{"compound": "HF/H₃O⁺-mediated P-O bond breaking in PO(OH)₂-OPO(OH)₂ (phosphosilicate glass cluster model) in water", "system": "3 further explicit waters, etchant at 1 mol/L, its parts already together, associative path", "method": "r²SCAN-D4/SMD//B3LYP-D4", "remark": "this method missed its lab check", "Gibbs free energy of the first intermediate (adduct) relative to the separated reactants at 25 °C [kJ mol⁻¹]": 29.9}